compound, space group, case, method, atomic volume [Å³/atom]
GeSi₂N₄, No. 6, +0.5% uniaxial strain along [010], DFT (PBE), 11.3
Mg3Zn5O8, Pm, -, MACE-MPA-0+D3(BJ) (machine-learned potential), 12.5
Ca₂CdSnS₄, No. 123, -, DFT (PBE), 23.2
CoCu₃, No. 47, -, DFT-LDA, 10.7
Mg3Cd2Zn3Se8, Cmm2, -, DFT (PBEsol), 25.2
IrAg, No. 166, -, DFT-LDA, 14.9
SnPb2Se2Te, Immm, -, DFT (PBEsol), 29.1
V₃ReS₄Se₄, No. 187, -, PBE+D3(BJ), 18.0